Simulation summary

[r2SCAN meta-GGA] amorphous Ga-Zn oxide (Ga:Zn = 1:1), O atom (bonded to 3 Ga; 3.49 Å from the defect) at an O vacancy holding one H (charge -1; as H on metal; the missing O was bonded to 2 Ga and 1 Zn; nearest metals Ga at 1.2 Å, Ga at 1.8 Å, Zn at 2.1 Å, Ga at 3.4 Å and Ga at 3.7 Å) (remark: not checked against measurements; a learned potential made the glass; metals trap two of the electrons; without the cell's charged background, about 0.2 eV higher per unit of positive charge; with the core hole its sign may differ): O 1s binding energy shift in the initial-state approximation, relative to the O mean in the pristine film = -0.11 eV, initial-state ΔBE(O 1s) vs. the same atom without the defect = -0.16 eV
[r2SCAN meta-GGA] a-InZnO (In:Zn = 5:1), O atom (bonded to 4 In; 2.73 Å from the defect) at an O vacancy holding one H (charge +1; as H on metal; the missing O was bonded to 3 In and 1 Zn; nearest metals In at 2.1 Å, In at 2.2 Å, In at 2.6 Å, Zn at 3.3 Å and In at 3.4 Å) (remark: not checked against measurements; a learned potential made the glass; without the cell's charged background, about 0.2 eV higher per unit of positive charge; with the core hole its sign may differ): O 1s binding energy shift in the initial-state approximation, relative to the O mean in the pristine film = -0.23 eV, initial-state ΔBE(O 1s) vs. the same atom without the defect = -0.04 eV
[r2SCAN meta-GGA] amorphous In-Ga oxide (In:Ga = 1:5), O atom (neighbours Ga at 1.82 Å (which has 4 O), Ga at 1.89 Å (5 O), Ga at 1.89 Å (4 O); 3.89 Å from the defect) at interstitial H (charge -1; as H on metal; nearest metals Ga at 1.6 Å, Ga at 2.3 Å, Ga at 2.4 Å, Ga at 2.9 Å and In at 3.2 Å) (remark: not checked against measurements; a learned potential made the glass; usually not the lowest form at this charge; without the cell's charged background, about 0.2 eV higher per unit of positive charge; with the core hole its sign may differ): O 1s binding energy shift in the initial-state approximation, relative to the O mean in the pristine film = -0.07 eV, initial-state ΔBE(O 1s) vs. the same atom without the defect = -0.62 eV
[r2SCAN meta-GGA] amorphous In-Ga-Zn oxide (In:Ga:Zn = 4:1:1), O atom (bonded to 2 In and 2 Ga; 2.75 Å from the defect) at an O vacancy holding one H (charge +1; as H on metal; the missing O was bonded to 2 In and 1 Ga; nearest metals Ga at 1.7 Å, In at 2.4 Å, In at 2.6 Å, In at 3.3 Å and In at 3.6 Å) (remark: not checked against measurements; a learned potential made the glass; without the cell's charged background, about 0.2 eV higher per unit of positive charge; with the core hole its sign may differ): O 1s binding energy shift in the initial-state approximation, relative to the O mean in the pristine film = 0.42 eV, initial-state ΔBE(O 1s) vs. the same atom without the defect = 0.02 eV
[r2SCAN meta-GGA] a-InGaZnO (In:Ga:Zn = 5:1:6), O atom (bonded to 3 In and 1 Zn; 2.92 Å from the defect) at an O vacancy holding one H (charge +1; as H on metal; the missing O was bonded to 3 In and 1 Zn; nearest metals Zn at 2.0 Å, In at 2.3 Å, In at 2.4 Å, In at 2.8 Å and In at 2.8 Å) (remark: not checked against measurements; a learned potential made the glass; without the cell's charged background, about 0.2 eV higher per unit of positive charge; with the core hole its sign may differ): O 1s binding energy shift in the initial-state approximation, relative to the O mean in the pristine film = 0.18 eV, initial-state ΔBE(O 1s) vs. the same atom without the defect = 0.19 eV
[r2SCAN meta-GGA] a-InGaO (In:Ga = 1:2), O atom (bonded to 2 In and 2 Ga; 3.85 Å from the defect) at interstitial H (charge -1; as H on metal; nearest metals Ga at 1.7 Å, In at 1.9 Å, Ga at 3.1 Å, Ga at 3.2 Å and In at 3.2 Å) (remark: not checked against measurements; a learned potential made the glass; usually not the lowest form at this charge; includes a lasting rearrangement of the glass; without the cell's charged background, about 0.2 eV higher per unit of positive charge; with the core hole its sign may differ): O 1s binding energy shift in the initial-state approximation, relative to the O mean in the pristine film = -0.18 eV, initial-state ΔBE(O 1s) vs. the same atom without the defect = -0.14 eV
[r2SCAN meta-GGA] a-GaZnO (Ga:Zn = 5:1), O atom (bonded to 2 Ga and 1 Zn; 3.65 Å from the defect) at interstitial H (charge -1; as a hydroxyl; nearest metals Ga at 2.4 Å, Ga at 2.6 Å, Zn at 2.7 Å, Ga at 3.0 Å and Ga at 3.2 Å) (remark: not checked against measurements; a learned potential made the glass; metals trap two of the electrons; includes a lasting rearrangement of the glass; without the cell's charged background, about 0.2 eV higher per unit of positive charge; with the core hole its sign may differ): O 1s binding energy shift in the initial-state approximation, relative to the O mean in the pristine film = 0.24 eV, initial-state ΔBE(O 1s) vs. the same atom without the defect = 0.02 eV
[r2SCAN meta-GGA] reduced-density amorphous InGaZnO₄ (ρ = 4.75 g cm⁻³), O atom (bonded to 1 In and 2 Ga; 3.71 Å from the defect) at an O vacancy holding two H (charge 0; as two H on metals; the missing O was bonded to 2 In, 1 Ga and 1 Zn; nearest metals In at 2.0 Å, Ga at 2.3 Å, Zn at 2.6 Å, In at 2.6 Å and Zn at 3.5 Å) (remark: not checked against measurements; a learned potential made the glass; includes a lasting rearrangement of the glass; with the core hole its sign may differ): O 1s binding energy shift in the initial-state approximation, relative to the O mean in the pristine film = -0.16 eV, initial-state ΔBE(O 1s) vs. the same atom without the defect = 0.20 eV